{"formula": "CaC2-type LuC2(100) surface", "case": "8.8 Å thick layer", "xc": "LDA", "remark": "doubtful: it includes the strain energy of another functional's geometry", "surface energy σ [J/m2]": 1.61}
{"formula": "CoGe(110) surface", "sg": "Pm-3m", "case": "12.2 Å thick layer", "xc": "PBEsol", "surface energy σ [J/m2]": 0.80}
{"formula": "NbTi4N5(001) surface", "sg": "Immm", "case": "7.5 Å thick layer", "xc": "PBEsol", "surface energy σ [J/m2]": 3.01}
{"formula": "L12 Pd3La(111) surface", "case": "9.6 Å thick layer", "xc": "PET-OMat-S (machine-learned potential)", "surface energy σ [J/m2]": 0.97}
{"formula": "Zr2CN(11-20) surface", "sg": "R-3m", "case": "9.8 Å thick layer", "xc": "PBE", "remark": "doubtful: it includes the strain energy of another functional's geometry", "surface energy σ [J/m2]": 3.08}
{"formula": "MoSiC2", "sg": "P3m1", "case": "(11-20) surface, 4.7 Å film", "xc": "vdW-DF", "remark": "doubtful: it includes the strain energy of another functional's geometry", "surface energy σ [J/m2]": 1.93}
{"formula": "Cu2MoTi(100) surface", "sg": "Pmn2_1", "case": "6.6 Å thick layer", "xc": "MACE-MPA-0 (machine-learned potential)", "surface energy σ [J/m2]": 1.73}
{"formula": "InBNP(11-20) surface", "sg": "P3m1", "case": "8.4 Å thick layer", "xc": "MACE-MPA-0 (machine-learned potential)", "surface energy σ [J/m2]": 0.50}